| Compound | System | Theory | Remark | Result |
|---|---|---|---|---|
| clean silicon (111) surface with its 2×2 adatom–rest-atom reconstruction | Al atom (in CH3AlCl; bonded to C and Cl, and to 2 Si of the surface) of reacted AlMe2Cl (split into CH3AlCl (on Si) and CH3 (on Si)), coverage 0.65 per nm² | r2SCAN ΔSCF on r2SCAN+rVV10 geometries | its lab check passed, but had no case like this; the real surface's full reconstruction is left out; its calibration, in a metal, may not carry over; other products may be lower | core-level Al 2p3/2 binding energy (from the vacuum level of the adsorbate-free surface, calibrated to one measured line) 78.22 eV |
| fluorinated α-Al2O3(0001), with 15.3 bridging F per nm² | surface Al atom (bonded to 2 F and 3 O; 1.1 Å below the adsorbate-free surface's top heavy atom) beside reacted CH2 (turned into CH2F (with F from the slab, on Al)), coverage 0.73 per nm² | HSE06 ΔSCF on r2SCAN+rVV10 geometries | its lab check passed, but had no case like this; its calibration, in a metal, may not carry over; other products may be lower | core-level Al 2p3/2 binding energy (from the vacuum level of the adsorbate-free surface, calibrated to one measured line) 81.85 eV |
| adsorbate-free Al(111) | surface Al atom (bonded to 7 Al, and to C of the adsorbate; 0.4 Å above the adsorbate-free surface's top heavy atom) beside intact adsorbed CoCp(CO)2, coverage 0.91 per nm² | r2SCAN ΔSCF on r2SCAN+rVV10 geometries | its lab check passed, but had no case like this; partly dissociated, with a bond stretched by over 18% | core-level Al 2p3/2 binding energy (from the Fermi level, calibrated to one measured line) 72.67 eV; core-level Al 2p3/2 binding-energy shift (relative to the substrate's own line) 0.02 eV; initial-state part of the Al 2p3/2 shift (relative to the substrate's own line) -0.02 eV; final-state (screening) part of the Al 2p3/2 shift (relative to the substrate's own line) 0.04 eV |
| bare Cu(111) | Al atom (bonded to 3 O, and to Cu of the surface) of intact adsorbed Al(OMe)3, coverage 1.14 per nm² | PBEsol ΔSCF on r2SCAN+rVV10 geometries | its lab check passed, but had no case like this; its calibration, in a metal, may not carry over | core-level Al 2p3/2 binding energy (from the Fermi level, calibrated to one measured line) 72.87 eV |
| adsorbate-free W(110) | Al atom (in CH3Al; bonded to C, and to 4 W of the surface) of the adsorbed product of the step AlMe2* → AlMe* + Me* (earlier: AlMe3 monomer dissociates at its bond to Me), coverage 0.88 per nm² | RPBE ΔSCF on r2SCAN+rVV10 geometries | its lab check passed, but had no case like this; its calibration, in a metal, may not carry over; the product may have lower forms | core-level Al 2p3/2 binding energy (from the Fermi level, calibrated to one measured line) 71.91 eV |
| adsorbate-free Mo(110) | Al atom (in CH3Al; bonded to C, and to 4 Mo of the surface) of reacted AlMeCl2 (split into CH3Al (on Mo) and 2 × Cl (on Mo)), coverage 0.89 per nm² | PBEsol ΔSCF on r2SCAN+rVV10 geometries | its lab check passed, but had no case like this; its calibration, in a metal, may not carry over; other products may be lower | core-level Al 2p3/2 binding energy (from the Fermi level, calibrated to one measured line) 72.09 eV |
| bare, unpassivated (101) surface of the anatase polymorph of TiO2 | Al atom (in CH3Al; bonded to C, and to 3 O of the surface) of the adsorbed product of the step AlMe2* → AlMe* + Me* (earlier: AlMe3 monomer dissociates at its bond to Me), coverage 0.86 per nm² | PBEsol ΔSCF on r2SCAN+rVV10 geometries | its lab check passed, but had no case like this; its calibration, in a metal, may not carry over; the product may have lower forms | core-level Al 2p3/2 binding energy (from the vacuum level of the adsorbate-free surface, calibrated to one measured line) 79.04 eV |
| SH/H-terminated Ge(100)-(2×1) (one of each per dimer, all SH on the same side of the dimer row) | Al atom (in C2H6Al; bonded to 2 C, and to 2 S of the surface) of the adsorbed product of the step S-H* + AlMe3 → S-AlMe2* + CH4, coverage 0.78 per nm² | r2SCAN ΔSCF on r2SCAN+rVV10 geometries | its lab check passed, but had no case like this; its calibration, in a metal, may not carry over; the product may have lower forms | core-level Al 2p3/2 binding energy (from the vacuum level of the adsorbate-free surface, calibrated to one measured line) 77.80 eV |
| bare (0001) β-Si3N4 | Al atom (in C4H10AlO; bonded to O and C, and to 3 N of the surface) of the adsorbed product of the step AlMe2(OiPr) → AlMe(OiPr)* + Me*, coverage 0.67 per nm² | PBEsol ΔSCF on r2SCAN+rVV10 geometries | its lab check passed, but had no case like this; the surface is metastable, as it has a lower form; its calibration, in a metal, may not carry over; the product may have lower forms | core-level Al 2p3/2 binding energy (from the vacuum level of the adsorbate-free surface, calibrated to one measured line) 79.72 eV |